Calculated properties

| Crystal | Case | Theory | Remark | Initial-state In 1s binding-energy shift (relative to its element's mean in the defect-free film) [eV] | Initial-state In 1s binding-energy shift (relative to the same atom without the defect) [eV] |
|---|---|---|---|---|---|
| non-crystalline InGaZnO4 formed by cooling at 270 kelvin per picosecond | In atom (bonded to 5 O; 3.92 Å from the defect) at an O vacancy (charge 0; the missing O was bonded to 2 In and 1 Zn; nearest metals Zn at 1.7 Å, In at 1.9 Å, In at 2.4 Å, Zn at 2.9 Å and Zn at 3.1 Å) | DFT-r2SCAN | not checked against measurements; a learned potential made the glass; with the core hole its sign may differ | 0.29 | 0.15 |